Calculated properties

formula	case	method	remark	energy relative to AbBcA BaCcB stacking [meV per unit cell]	interlayer spacing between the facing atomic planes [Å]
bilayer of α-In2Se3 (fourfold side up) on α-In2Se3 (fourfold side down) in AbBcA AcBbA stacking	under -2% biaxial strain, stacking listed bottom to top, anions in uppercase	r²SCAN+rVV10	not checked against measurements; a layer's own planes slip at some shifts, so it may keep its form only by symmetry	90.01	3.865
a bilayer of α-In2Se3-type Ga2S3 (fourfold side up) on α-In2Se3-type Ga2S3 (fourfold side down) midway between AbBcA BaCcB and AbBcA CbAaC stacking	sites lettered from the bottom, anions in capitals	LDA	not checked against measurements	15.44	3.100